HSE06 hybrid DFT run on SnPt₂O₆ in P2/m, no. 10 finished: theoretical band gap = 3.25 eV
r2SCAN meta-GGA run on wurtzite-derived Mg₂PN₃ finished: ρ = 3.12 g/cm3, decomposition energy ΔE_d (compound minus competing phases) = -244 meV per atom, E_coh per atom = 4.65 eV/atom
r2SCAN+rVV10 run on AlBiTe in Pnma, no. 62, (001) face finished: ionization energy = 5.43 eV
r2SCAN+rVV10 run on NiAs-type MgS in P6₃/mmc, no. 194 finished: highest principal lattice thermal conductivity (LTC) at 300 K from an r2SCAN phonon BTE calculation = 11.33 W/(m K)
DFT (PBEsol) run on Zr₃ScN₃ in Cm, no. 8, (31-1) face finished: surface formation energy = 1.63 J/m2
r2SCAN meta-GGA run on LiGa2Al4SnAs7 in R3m finished: net magnetic moment μ = 0.00 μB per atom
r2SCAN+U run on V₅O₆ in P-1, no. 2 finished: shear modulus = 100 GPa, elastic modulus (E) = 251 GPa
r2SCAN meta-GGA run on GaCd₂F₇ in C2/m, no. 12 finished: V/N = 12.4 Å³/atom
Boltzmann equation in r2SCAN+U run on VZn₂O₄ in Imma, no. 74 finished: relative contribution of phonon coherences to the lattice thermal conductivity at 300 K (BTE, r2SCAN+U) = 10.00 %, average phonon linewidth-to-frequency ratio at 300 K from the Boltzmann transport equation with r2SCAN+U = 3.60 %
r2SCAN, with independent particles run on Sc₆SbS₄ in Cmcm, no. 63 finished: film k at 365 nm = 1.33, refractive index n of the film at 365 nm = 2.02
Boltzmann equation in PET-MAD, on a structure that the potential relaxed and DFT didn't run on V₂Mg₂BaO₈ in I4₁/acd, no. 142, temperature: 600 finished: mean phonon thermal conductivity κ_ph at 600 K from the Peierls-Boltzmann equation with a learned interatomic potential = 1.95 W/(m K), MLIP-BTE lattice thermal conductivity κ_L in the best-conducting direction at 600 K = 2.63 W/(m K), lattice thermal conductivity along the least conductive direction at 600 K (BTE, machine-learned potential) = 1.61 W/(m K), lattice thermal conductivity anisotropy ratio κ_max/κ_min at 600 K (BTE, machine-learned potential) = 1.63, directionally averaged lattice thermal conductivity κ_L of the isotopically pure crystal at 600 K from the phonon BTE with an ML potential = 1.95 W/(m K), average fractional linewidth Γ/ω at T = 600 K from the phonon BTE with an ML potential = 4.14 %
DFT (PBEsol) run on Mn₂TaB₄ in Immm, no. 71 finished: mean spin polarisation of the phonon-limited current = 40 %, maximum current spin polarization in any direction (electron–phonon scattering only) = 57 %, absolute value of the average spin polarisation of the phonon-limited current = 40 %, lowest principal resistivity ρ_min at 300 K (phonon scattering only) = 11.01 μΩ-cm
AMSET without the carriers' screening of phonons (r2SCAN's bands fitted to HSE06's, with spin-orbit coupling) run on ZnCd₂MgSb₄ in Pc, no. 7, temperature: 600, bands: hse06, carriers: holes, doping: 19 finished: p-type Seebeck coefficient S (10¹⁹ cm⁻³, 600 K, AMSET) = 257 μV/K, (S²σ)_max for hole doping (AMSET, T = 600 K) = 14.4 μW/(cm K²), peak thermoelectric power factor (PF) for holes along the most favorable axis calculated with AMSET at 600 K = 19.9 μW/(cm K²), p-type power factor anisotropy at 600 K (AMSET, best-axis peak over worst-axis value at the same doping) = 2.0, ZT_max (p-type, T = 600 K, κ_ph assumed) = 0.56
r2SCAN meta-GGA run on Si₅As₂ in Cmcm, no. 63, (130) face finished: surface formation energy = 0.99 J/m2
r2SCAN meta-GGA run on Hf₂N₂Cl in P-3m1, no. 164 finished: shear modulus = 29 GPa, elastic modulus (E) = 81 GPa
r2SCAN meta-GGA run on Na5Pr4Ge4O16F in I-4 finished: V/N = 14.0 Å³/atom